| crystal | case | method | restoring force on Al at 62.16 fs [eV/Å] | restoring force on Al at 73.31 fs [eV/Å] | restoring force on Al at 89.49 fs [eV/Å] | restoring force on Al at 108.47 fs [eV/Å] | restoring force on Al at 131.36 fs [eV/Å] |
|---|---|---|---|---|---|---|---|
| F/Al(100) at a coverage of 12.6 atoms/nm² | recoil ejection of Al from the surface, kick along the outward normal to the Al atom, which has 6 Al-F and 2 Al-Al bonds to the surface and lies 1.16 Å below the highest atom, 1.27 nm² cell at 0 K, one trajectory after a recoil of 13.11 eV | r2SCAN molecular dynamics | 1.22 | 1.50 | 1.07 | 0.43 | 0.37 |